First-principles data

Task: estimate the r²SCAN+rVV10 result for Ba8RhPd2 (C2/m).
Answer: minimum Ba–Rh interatomic distance 2.95 Å, minimum Pd–Pd interatomic distance 2.95 Å and minimum Ba–Pd interatomic distance 3.08 Å

Task: estimate the r2SCAN result for antiperovskite Lu₃AlC.
Answer: minimum Lu–C interatomic distance 2.36 Å and minimum Lu–Al interatomic distance 3.34 Å

Q: What does r²SCAN+rVV10 give for Rb2AgInCl6 double perovskite (Fm-3m)?
A: The minimum In–Cl interatomic distance is 2.51 Å, the minimum Ag–Cl interatomic distance is 2.65 Å and the minimum Rb–Cl interatomic distance is 3.65 Å.

Q: What does r2SCAN give for Zr₂RuB₆ (No. 55)?
A: The minimum B–B interatomic distance is 1.72 Å, the minimum Ru–B interatomic distance is 2.29 Å and the minimum Zr–B interatomic distance is 2.50 Å.

Task: estimate the r2SCAN result for Ti₆Ga₂C (No. 189).
Answer: minimum Ti–C interatomic distance 2.26 Å and minimum Ti–Ga interatomic distance 2.67 Å

Q: What does r2SCAN give for Sr2UO2N2 (I4/mmm)?
A: The minimum U–N interatomic distance is 2.11 Å, the minimum U–O interatomic distance is 2.18 Å and the minimum Sr–O interatomic distance is 2.41 Å.

Q: What does r²SCAN+rVV10 give for Sr₂ZrSe₄ (No. 55)?
A: The minimum Zr–Se interatomic distance is 2.65 Å and the minimum Sr–Se interatomic distance is 3.02 Å.

Task: estimate the r²SCAN+rVV10 result for PaI4F (I4/m).
Answer: minimum Pa–F interatomic distance 2.25 Å and minimum Pa–I interatomic distance 2.89 Å

Task: estimate the r2SCAN result for Zr₃C₂N (No. 15).
Answer: minimum Zr–C interatomic distance 2.33 Å and minimum Zr–N interatomic distance 2.33 Å

Q: What does r2SCAN give for ScZn₃ (No. 194)?
A: The minimum Zn–Zn interatomic distance is 2.69 Å and the minimum Sc–Zn interatomic distance is 2.81 Å.

Q: What does r2SCAN give for Sc₃Ni₂Ir (No. 164)?
A: The minimum Sc–Ni interatomic distance is 2.72 Å and the minimum Sc–Ir interatomic distance is 2.75 Å.

Q: What does r2SCAN give for NaLa₄AuO₈ (No. 65)?
A: The minimum Au–O interatomic distance is 1.99 Å, the minimum Na–O interatomic distance is 2.15 Å and the minimum La–O interatomic distance is 2.41 Å.

Task: estimate the r²SCAN+U result for Bi₂MnSbO₈ (No. 65).
Answer: minimum Mn–O interatomic distance 1.93 Å, minimum Sb–O interatomic distance 1.99 Å and minimum Bi–O interatomic distance 2.20 Å

Task: estimate the r2SCAN result for CaZnOS (Pca21).
Answer: minimum Zn–O interatomic distance 1.93 Å, minimum Ca–O interatomic distance 2.27 Å and minimum Zn–S interatomic distance 2.40 Å

Task: estimate the r2SCAN result for Na₄CeDy₃S₈ (No. 166).
Answer: minimum Dy–S interatomic distance 2.75 Å, minimum Ce–S interatomic distance 2.83 Å and minimum Na–S interatomic distance 2.88 Å

Q: What does r2SCAN give for SrPd(PO₄)₂ (No. 147)?
A: The minimum P–O interatomic distance is 1.51 Å, the minimum Pd–O interatomic distance is 1.98 Å and the minimum Sr–O interatomic distance is 2.78 Å.

Task: estimate the r2SCAN result for ZrPtCuIn (F-43m).
Answer: minimum Pt–In interatomic distance 2.82 Å and minimum Zr–Cu interatomic distance 2.82 Å

Q: What does r2SCAN give for RaZn₂Si₂O₇ (No. 63)?
A: The minimum Si–O interatomic distance is 1.60 Å, the minimum Zn–O interatomic distance is 1.94 Å and the minimum Ra–O interatomic distance is 2.73 Å.

Task: estimate the r²SCAN+rVV10 result for cotunnite (lead chloride) (No. 62).
Answer: minimum Pb–Cl interatomic distance 2.92 Å

Q: What does r²SCAN+rVV10 give for C₁₆H₁₄F₃N₅O (No. 4)?
A: The minimum H–O interatomic distance is 0.99 Å, the minimum C–H interatomic distance is 1.08 Å, the minimum C–N interatomic distance is 1.32 Å, the minimum C–F interatomic distance is 1.34 Å, the minimum C–C interatomic distance is 1.38 Å and the minimum C–O interatomic distance is 1.41 Å.

Task: estimate the r2SCAN result for Zr₃Pd₂Al (No. 123).
Answer: minimum Zr–Pd interatomic distance 2.90 Å and minimum Zr–Al interatomic distance 2.98 Å

Q: What does r2SCAN give for Li₂Pd₃B (No. 212)?
A: The minimum Pd–B interatomic distance is 2.14 Å and the minimum Li–Li interatomic distance is 2.58 Å.

Task: estimate the r2SCAN result for V₆MoGe₂ (No. 12).
Answer: minimum V–V interatomic distance 2.48 Å, minimum V–Ge interatomic distance 2.61 Å and minimum V–Mo interatomic distance 2.64 Å

Q: What does r2SCAN give for Ba₄Ru₃PoO₁₂ (No. 12)?
A: The minimum Ru–O interatomic distance is 1.98 Å, the minimum Po–O interatomic distance is 2.19 Å and the minimum Ba–O interatomic distance is 2.70 Å.